| Formula | Symmetry | Theory | Maximum site-projected spin moment [μB] |
|---|---|---|---|
| GdCo₃Si₂ | Imma | PBE+U | 6.910 |